- sodium- and boron-codoped wurtzite ZnO, with 4.17% and 4.17% of cation sites occupied, respectively, unstressed, disorder represented by a single Zn44Na2B2O48 quasirandom cell: DFT (LDA) (remark: not checked against measurements) longitudinal wave velocity along the c axis at constant electric displacement 6.62 km s⁻¹